orthorhombic MgO in Ibam by HSE06 -> calculated direct gap Eg^dir 4.82 eV, calculated band gap including spin-orbit coupling 4.82 eV; vs lab value: MgO (Fm-3m): band gap = 7.83 eV, band gap = 7.7 eV (approximate)
triclinic C14H10O5 in P-1 by r2SCAN+rVV10 -> calculated direct gap Eg^dir 3.25 eV
rhombohedral Cs3Ag3Bi2 in R-3m by HSE06 -> calculated direct gap Eg^dir 1.87 eV, calculated band gap including spin-orbit coupling 1.35 eV, calculated SOC-corrected minimum direct gap 1.68 eV
orthorhombic Rb3KBr4 in Cmmm by HSE06 -> calculated direct gap Eg^dir 5.55 eV, calculated band gap including spin-orbit coupling 5.37 eV, calculated SOC-corrected minimum direct gap 5.37 eV
tetragonal Zr2Pd2InSb in I-42d by HSE06 -> calculated direct gap Eg^dir 0.65 eV, calculated band gap including spin-orbit coupling 0.63 eV, calculated SOC-corrected minimum direct gap 0.63 eV
orthorhombic GaSeBr in Pmn21 by HSE06 -> calculated direct gap Eg^dir 3.26 eV, calculated band gap including spin-orbit coupling 3.13 eV, calculated SOC-corrected minimum direct gap 3.13 eV
rhombohedral Eu2NI in R-3m by HSE06 -> calculated direct gap Eg^dir 0.85 eV
rhombohedral CaBiIn2O6 in R3 by HSE06 -> calculated direct gap Eg^dir 1.22 eV, calculated band gap including spin-orbit coupling 0.81 eV
tetragonal GaTiTaO6 in P42nm by HSE06 -> calculated direct gap Eg^dir 3.51 eV, calculated band gap including spin-orbit coupling 3.51 eV, calculated SOC-corrected minimum direct gap 3.51 eV
orthorhombic FrCuThS3 in Cmcm by r2SCAN+rVV10 -> calculated direct gap Eg^dir 2.22 eV, calculated band gap including spin-orbit coupling 2.20 eV, calculated SOC-corrected minimum direct gap 2.21 eV
tetragonal SrFeGe in P4/nmm by HSE06 -> calculated direct gap Eg^dir 0.41 eV
trigonal BaMg2(PO4)2 in P-3 by HSE06 -> calculated direct gap Eg^dir 6.63 eV, calculated band gap including spin-orbit coupling 6.63 eV